Simulation summary

crystal & symmetry & system & functional & result \\
\hline
Dy2S2Te & I4/mmm & on the lattice of Ce2S2Te & HSE & largest local magnetic moment (spin contribution) 4.929 Bohr magnetons \\
Ga7AlN8 & Cm & at 8 GPa & mBJ & harmonic mean of the directional hole effective masses 0.730 m0 \\